{"compound": "aluminium nitride", "system": "substitutional Hf impurity at the Al site, charge 0, spin 1/2, about Cs symmetry, nucleus: N with 3 Al at 1.87 to 1.90 Å and 1 Hf at 2.12 Å, 2.12 Å from the atom with the most spin", "method": "HSE06", "¹⁴N isotropic hyperfine coupling constant [MHz]": 14.7, "¹⁴N dipolar HFCC A_dip (A∥ = A_iso + 2A_dip) [MHz]": 1.35, "¹⁴N quadrupole coupling constant e²qQ/h [MHz]": -0.81, "quadrupole asymmetry parameter": 0.01, "net spin within the atom's Voronoi cell [electrons]": 0.034, "local s-channel spin population (PAW-sphere projection) [electrons]": 0.005}